Simulation summary

Q: What does r²SCAN+rVV10 give for the etch step *Al + *OH + HI(g) → *Al-I + H2O(g) (HI turning OH into H2O) on AlN(0001) with a mixed 3:1 OH:H2O termination covering all outermost Al atoms (cell area 1.00 nm²) (remark: other bonds change too; the polar slab has an unscreened field; the surface is metastable, as it has a lower form)?
A: The bond length d_Al–I in the product for the bond formed in the reaction is 2.63 Å.